Q: What does DFT-r2SCAN give for IrPd3As8 (No. 148)?
A: The average DOS within approximately ±0.4 eV of the Fermi level is 0.322 states/eV per atom.

Q: What does SevenNet-0 (machine-learned potential) give for the neutral V_Tl defect in KTlCl2 (No. 166) (28-atom host supercell, chemical potentials taken from the elemental phases)?
A: The defect formation enthalpy ΔHf is 1.3 eV.

Task: estimate the r2SCAN+rVV10 result for the (100) surface of Co3PtPd2 (C2/m) (21.9 Å film).
Answer: total magnetic moment per atom 1.2 Bohr magnetons per atom

Task: estimate the DFT (LDA) result for BiSO (No. 139) (remark: doubtful: the gap is so narrow that the bands may be crossed or inverted).
Answer: calculated direct band gap 0.600 eV

Q: What does DFT-HSE06 give for NiAg2Ir4 (No. 8)?
A: The calculated bandgap energy is 0.0 eV.

Task: estimate the SG4 result for NiAu2Zn (110) (No. 99) (t_film = 8.1 Å).
Answer: electron work function 4.8 eV

Task: estimate the DFT-HSE06 result for the (100) surface of Pd8Cu2In (C2/m) (6.6 Å film).
Answer: calculated bandgap energy 0.0 eV

Task: estimate the DFT-PBEsol result for PtPd2Ge4 (No. 166).
Answer: V/N 17 Å^3/atom